{"compound": "Rb2Se2", "space_group": "No. 189", "system": "v(Se), lattice site 2e (0, 0, 0.3), growth environment where the defect forms most readily", "method": "r2SCAN+rVV10 with HSE06 band edges", "formation energy with Fermi level in mid gap [eV]": 0.30}
{"compound": "Bi2Cr3O8", "space_group": "No. 186", "system": "neutral v(Cr), Cr-rich growth conditions", "method": "r2SCAN+U", "unrelaxed formation energy [eV]": 9.46, "change of net moment [μB]": -6}
{"compound": "O'-form P2O5", "system": "N(O), direct coordinates 0.23 0.25 0.01, Wyckoff symbol 4c", "method": "DFT-HSE06", "transition level above valence band (0/-1) [eV]": 2.12, "transition level below conduction band (0/-1) [eV]": 5.31}
{"compound": "ordered BaSe0.5S0.5", "space_group": "No. 166", "system": "v(S)", "method": "r2SCAN+rVV10 with HSE06 band edges", "remark": "further charges may be stable", "transition level above valence band (+2/+1) [eV]": 1.53, "transition level below conduction band (+2/+1) [eV]": 1.37, "transition level above valence band (+1/0) [eV]": 2.81, "transition level below conduction band (+1/0) [eV]": 0.09}
{"compound": "GaSe0.114Te0.886", "space_group": "No. 194", "system": "random solid solution", "method": "DFT-HSE06", "computed band gap [eV]": 1.01}
{"compound": "Ba9In4", "space_group": "I4/m", "system": "(110) surface, ending in Ba over Ba", "method": "DFT-r2SCAN", "work function [eV]": 2.17}
{"compound": "ScAlO3 perovskite", "space_group": "Pnma", "system": "Eu on Sc's site", "method": "r2SCAN with HSE06 band edges", "emission width at 300 K (hole capture at charge -1) [eV]": 0.59}
{"compound": "RuAsTe", "space_group": "No. 14", "system": "(100) facet, top layer Te, then Ru, from the bulk band edges", "method": "DFT-r2SCAN", "electron affinity [eV]": 4.06}
{"compound": "alpha-ZnSO4", "method": "r2SCAN with HSE06 band edges", "remark": "only lower bounds; By its imaginary polar vibration the perfect crystal would distort at 0 K, and these numbers are for the undistorted form", "p type limit above valence band [eV]": 1.49, "n type limit below conduction band [eV]": 2.41}
{"compound": "Cs2Te3", "space_group": "No. 36", "system": "F(Te), Wyckoff site 8b, x = 0.25, y = 0.33, z = 0.85", "method": "r2SCAN+rVV10 with HSE06 band edges", "zero phonon line (electron capture at charge +1) [eV]": 0.62, "relaxation energy (electron capture at charge +1) [eV]": 0.25, "mean phonon energy (electron capture at charge +1) [meV]": 9, "lower bound on the Huang Rhys factor (electron capture at charge +1)": 29.1, "classical barrier to nonradiative capture (electron capture at charge +1) [eV]": 0.13, "emission peak if radiative (electron capture at charge +1) [eV]": 0.37}
{"compound": "C22H14", "space_group": "No. 4", "system": "v(C), Wyckoff 2a, (x, y, z) = (0.4, 0.46, 0.58), μi fixed by the compound's decomposition products", "method": "r2SCAN+rVV10 with HSE06 band edges", "formation energy with Fermi level in mid gap [eV]": -0.03}
{"compound": "rock-salt YSb", "system": "(111) facet, top layer half a plane of Sb, then Y", "method": "r2SCAN+rVV10", "outer atoms move out from slab middle (Sb) [Å]": -0.03}